Calculated properties

Ca2MnGe2 (space group C2/m) by r²SCAN -> elastic constant (C46) 4.4 GPa
Sc3ZrSn2N2 (space group P3m1) by r²SCAN -> absorption of a small sphere in water (400 to 700 nm) 16 μm²/μm³, absorption of a small sphere in water (700 to 1350 nm) 6.2 μm²/μm³
LaPdBi (space group P63mc) by r²SCAN+rVV10 -> mean Bader charge (La) 1.53 e, mean Bader charge (Pd) -0.83 e, mean Bader charge (Bi) -0.70 e
CaLa2F8 (space group C2/m) by r²SCAN -> shear modulus 40.1 GPa, Young's modulus 104 GPa, Poisson ratio 0.30, density 5.28 g/cm³, hydrostatic bulk modulus 80.3 GPa, universal anisotropy index 1.1
LaMg2Ni3 (space group P6/mmm) by r²SCAN -> mean interband ε2 from 800 to 2500 nm 19
quadruple perovskite CeCu3Fe4O12 (space group Im-3) by r²SCAN+U -> states at the Fermi level 0.30 per eV per atom
K2NaTlCl6 (space group P21/c) by r²SCAN+rVV10 -> volume 26.9 Å³/atom
SrNiAgGe (space group P4/nmm) by r²SCAN -> field gradient Vzz (Ge) 3.94 ×10²¹ V/m², field gradient's asymmetry (Ge) 0.00, quadrupole coupling size (Ge) 18.7 MHz, highest NQR line (Ge) 3.11 MHz
NiAlAm3S7 (space group P63) by r²SCAN -> magnetisation 0.82 T
MnPt7 (space group Fm-3m) by r²SCAN -> nearest neighbours (Mn–Pt) 2.78 Å, nearest neighbours (Pt–Pt) 2.78 Å
Gd2P3N7 (space group P-421m) by r²SCAN -> energy above hull 0.0 meV/atom, cohesive energy 5.58 eV/atom, density 6.04 g/cm³
PbCuScSe2S (space group Cmcm) by r²SCAN shifted to the HSE06 gap -> refractive index at 589 nm (along a) 3.70, refractive index at 589 nm (along b) 3.59, refractive index at 589 nm (along c) 3.75
La2CoAgGa (space group P21/m) by r²SCAN -> nearest neighbours (Co–Co) 2.43 Å, nearest neighbours (Co–Ga) 2.43 Å, nearest neighbours (La–Co) 2.59 Å, nearest neighbours (Ag–Ga) 2.74 Å
Ca2Ti2O5Se2 (space group C2/m) by r²SCAN -> electron density of states mass 0.58 m_e, effective density of conduction states at 300 K 1.1e+19 per cm³, distance to the next conduction band 0.85 eV, hole mass 1.9 m_e, hole density of states mass 2.8 m_e, effective density of valence states at 300 K 1.2e+20 per cm³
Rh2B (space group Pnma) by r²SCAN -> resistivity times mean free path along worst axis 16.2 ×10⁻¹⁶ Ω m²
BaMg3 (space group Cmcm) by r²SCAN -> interband ε2 (0.5 eV) 74, interband ε2 (0.75 eV) 56, interband ε2 (1 eV) 33, interband ε2 (1.25 eV) 34, interband ε2 (1.5 eV) 28, interband ε2 (2 eV) 16
C4H6CaN6O8P2 (space group P21/c) by r²SCAN+rVV10 -> bulk modulus 21 GPa
NaTlReF6 (space group P-31c) by r²SCAN -> energy above hull 28 meV/atom, cohesive energy 4.23 eV/atom, density 5.28 g/cm³, formation energy with spin-orbit coupling -2.420 eV/atom
V7Al (space group R-3m) by r²SCAN -> plasma frequency 3.71 eV, rms Fermi velocity 2.44 ×10⁵ m/s, resistivity times mean free path 9.46 ×10⁻¹⁶ Ω m², lowest plasma frequency 3.69 eV, highest plasma frequency 3.76 eV, resistivity times mean free path along best axis 9.35 ×10⁻¹⁶ Ω m²
K2NaCo(CN)6 (space group P21/c) by r²SCAN -> nearest neighbours (C–N) 1.16 Å, nearest neighbours (Co–C) 1.87 Å, nearest neighbours (Na–N) 2.48 Å, nearest neighbours (K–N) 2.85 Å
C11H4O3S2 (space group P21) by r²SCAN+rVV10 -> electrons per atom (filled shells, S 3p) 3.6, band centre from the valence band top (filled shells, S 3p) -4.01 eV
Eu5(BO3)3Cl (space group C2221) by r²SCAN -> electron mass (along c) 0.66 m_e, electron mass (along b) 0.74 m_e, electron mass (along a) 0.82 m_e
C20H24N4O8 (space group P-1) by r²SCAN+rVV10 -> energy above hull 167 meV/atom, cohesive energy 4.88 eV/atom, density 1.50 g/cm³
Ca3Pd2Au9 (space group Immm) by r²SCAN -> resistivity times mean free path along worst axis 27.3 ×10⁻¹⁶ Ω m²